Calculated properties

We ran r²SCAN+rVV10 on Ba$_{3}$PbUS$_{6}$ (R$\bar{3}$c) and found that its barium electric field gradient (V$_{zz}$) is 4.51 ×10²¹ V/m², its Ba quadrupolar asymmetry parameter η$_{Q}$ is 0.60, its magnitude of C$_{Q}$(Ba) is 25.7 MHz, its position of the highest-frequency peak in the barium NQR spectrum is 13.6 MHz, its lead electric field gradient (V$_{zz}$) is -19.1 ×10²¹ V/m² and its Pb quadrupolar asymmetry parameter η$_{Q}$ is 0.00.